DFT results

When Cs2KAc3Te6 (C2/m) is calculated with DFT-r2SCAN, the total (electronic + ionic) dielectric constant is 11.3.

When Rb2PdF2IBr (Pm) is calculated with DFT-r2SCAN (remark: doubtful), the total (electronic + ionic) dielectric constant is 6.6.

We ran DFT-r2SCAN on KNaLiVSe4 (I-4) (remark: doubtful) and found that its total (electronic + ionic) dielectric constant is 10.4.

We ran DFT-PBEsol on CsTlSe (P4/nmm) (remark: doubtful) and found that its total (electronic + ionic) dielectric constant is 14.1.

We ran DFT-PBEsol on ScGa2AlN4 (P3m1) and found that its total (electronic + ionic) dielectric constant is 11.1.

When CuAgAl2O4 (P-6m2) ((1,1) superlattice) is calculated with DFT-PBEsol, the total (electronic + ionic) dielectric constant is 10.1.

When Na4Cl3Br (Pm-3m) is calculated with DFT-r2SCAN, the total (electronic + ionic) dielectric constant is 6.0.

We ran DFT-r2SCAN on GeSe2 (I-42d) (-3% equibiaxial strain in (110)) and found that its total (electronic + ionic) dielectric constant is 9.4.

When Na2PbHgCl6 (R3) (uniaxial strain ∥ [1-100]: -1.5%) is calculated with DFT-r2SCAN, the total (electronic + ionic) dielectric constant is 12.3.

When LiICl2 (P63/mmc) is calculated with DFT-r2SCAN (remark: doubtful), the total (electronic + ionic) dielectric constant is 14.1.

We ran r2SCAN+D3(BJ)-ATM on Al4CO4 (Cmc21) (+2% uniaxial strain along [010], other dimensions held) and found that its total (electronic + ionic) dielectric constant is 5.9.

When Ga2Al3P5 (Cm) (keeping the Ga2Al3As5 lattice) is calculated with DFT-r2SCAN, the total (electronic + ionic) dielectric constant is 11.3.

We ran DFT-PBEsol on RbNa2SbO4 (I-42m) (+1% biaxial strain in the (001) plane) and found that its total (electronic + ionic) dielectric constant is 7.0.

When ScAlF6 (Fm-3m) is calculated with r2SCAN+D3(BJ), the total (electronic + ionic) dielectric constant is 5.7.

We ran r2SCAN+D3(BJ)-ATM on MgS2 (Pa-3) and found that its total (electronic + ionic) dielectric constant is 8.4.

We ran DFT-PBEsol on HgTl2F2 (I4/mmm) (remark: doubtful) and found that its total (electronic + ionic) dielectric constant is 12.6.

We ran DFT-PBEsol on Sr2ZnTe2F2 (P-4m2) (+3.6% biaxial strain in the (100) plane, other dimensions held) and found that its total (electronic + ionic) dielectric constant is 15.6.

We ran DFT-PBEsol on CsKSeS (P3m1) and found that its total (electronic + ionic) dielectric constant is 6.3.

When Ag2InBS4 (I-4) (+3% biaxial (001) strain at constant perpendicular cell length) is calculated with r2SCAN+D3(BJ), the total (electronic + ionic) dielectric constant is 10.8.

We ran DFT-PBEsol on KNaAsH (P3m1) (remark: doubtful) and found that its total (electronic + ionic) dielectric constant is 12.9.

We ran DFT-r2SCAN on ZnMg3SeTe3 (Pmm2) and found that its total (electronic + ionic) dielectric constant is 8.2.

We ran DFT-PBEsol on BaAuO4 (P-1) (remark: doubtful: it relaxed to a cell whose proportions differ from the given one's by over 8%) and found that its total (electronic + ionic) dielectric constant is 11.6.

We ran DFT-PBEsol on MgCdZn2S4 (I-4) and found that its total (electronic + ionic) dielectric constant is 8.6.

When Sr4SeS5 (Cm) is calculated with DFT-r2SCAN, the total (electronic + ionic) dielectric constant is 18.3.

We ran DFT-r2SCAN on TlSbTeO6 (P312) (-2% biaxial strain in the (0001) plane) and found that its total (electronic + ionic) dielectric constant is 10.3.

When Na2ZnSiTe4 (I-4) is calculated with DFT-PBEsol, the total (electronic + ionic) dielectric constant is 11.3.

When Al2SSe2 (Cc) (keeping the Ga2SSe2 lattice) is calculated with DFT-PBEsol, the total (electronic + ionic) dielectric constant is 9.5.

When BeZn4Se3Te2 (Imm2) (-1% uniaxial strain along [010]) is calculated with DFT-PBEsol (remark: doubtful), the total (electronic + ionic) dielectric constant is 10.5.

We ran DFT-PBEsol on zinc blende GaN (F-43m) (+2.4% biaxial (110) strain at constant perpendicular cell length) and found that its total (electronic + ionic) dielectric constant is 11.5. Measurements on unstrained GaN (zincblende, F-43m) find a static permittivity of 9.3.

When BaAl2O4 (P6322) (+5.4% shear strain between [1-100] and [0001]) is calculated with DFT-PBEsol, the total (electronic + ionic) dielectric constant is 12.2.

We ran DFT-PBEsol on Na2PdH6 (Fm-3m) (under uniaxial strain of +3% in the [001] direction, other dimensions fixed) and found that its total (electronic + ionic) dielectric constant is 7.9.

When ZrSi3C4 (P-4m2) is calculated with DFT-r2SCAN (remark: doubtful), the total (electronic + ionic) dielectric constant is 14.3.